InCl2F···HCl precursor complex on the gas-phase protolysis pathway to InCl3 + HF, S = 0 by ωB97X-D3(BJ) -> In-F distance (bond that the reaction breaks) 1.98 Å, In-F Mayer bond order (bond that the reaction breaks) 0.73, H-Cl distance (bond that the reaction breaks) 1.31 Å, H-Cl Mayer bond order (bond that the reaction breaks) 0.89, In-Cl distance (bond that the reaction forms) 2.70 Å, In-Cl Mayer bond order (bond that the reaction forms) 0.35